Simulation summary

orthorhombic ScMgAuSn in Pmmm, orthorhombic by r2SCAN → nearest neighbours (Mg–Au) 2.98 Å, nearest neighbours (Sc–Sn) 2.98 Å
Sc3SnO in Pm-3m by r2SCAN → computed band gap with spin-orbit coupling 0.00 eV
triclinic SrPuO2(SeO3)2 in P-1, triclinic by r²SCAN+U → other spins edge below the valence band top 0.02 eV, other spins edge above the conduction band bottom 0.35 eV
rhombohedral GdAl3(BO3)4 in R32, rhombohedral by r2SCAN → elastic constant (C11) 411 GPa, elastic constant (C12) 212 GPa, elastic constant (C13) 101 GPa, elastic constant (C33) 268 GPa, elastic constant (C44) 75.0 GPa, elastic constant (C14) 24.3 GPa
tetragonal TaNi9As2 in P4/mmm, tetragonal by r2SCAN → formation energy -0.18 eV/atom
orthorhombic Ni14CuZn in Amm2, orthorhombic by r2SCAN → volume 10.7 Å³/atom
trigonal K3Li2CuF9 in P-3m1, trigonal by r2SCAN → magnetisation 0.063 T, spin polarisation at Fermi level 100 %
tetragonal Sc2VAuN in P4/mmm, tetragonal by r2SCAN → volume 15.5 Å³/atom
rhombohedral Ca3MgMnO6 in R-3c, rhombohedral by r²SCAN+U → bulk modulus 133 GPa
monoclinic Mg3MnSe4 in P2/c, monoclinic by r2SCAN → nearest neighbours (Mn–Se) 2.72 Å, nearest neighbours (Mg–Se) 2.73 Å
monoclinic SrLaAgS3 in C2/m, monoclinic by r²SCAN+rVV10 → field gradient Vzz (La) 0.98 ×10²¹ V/m², field gradient's asymmetry (La) 0.36, quadrupole coupling size (La) 4.88 MHz, highest NQR line (La) 1.03 MHz
Mg2(OH)3Cl in Pnma by r2SCAN → field gradient Vzz (Cl) 1.69 ×10²¹ V/m², field gradient's asymmetry (Cl) 0.33, quadrupole coupling size (Cl) 3.33 MHz, highest NQR line (Cl) 1.69 MHz